DFT results

4H-SiC [P63mc], P on C's site next to a vacancy of C, 4H polytype, charge +1, Cs symmetry, atom: the defect's P, with 4 Si as neighbours by HSE06 at r2SCAN's lattice => largest wavenumber from the one-atom partial Hessian (rest of the lattice frozen) 467 cm^-1